Computed values

La-Ni-Pt compound LaNiPt4 (space group P6/mmm, no. 191)
functional: r²SCAN
E_form: -0.78 eV atom⁻¹

rubidium gallium bromide (RbGaBr3) (space group Fm-3m, no. 225)
functional: rev-vdW-DF2
E_form: -1.16 eV atom⁻¹

lead magnesium cadmium oxide (PbMgCdO4) (space group Cmc2_1, no. 36)
functional: r²SCAN
E_form: -1.59 eV atom⁻¹

Hf-Nb-Co compound Hf2Nb3Co5 (space group R-3m, no. 166)
functional: r²SCAN
E_form: -0.22 eV atom⁻¹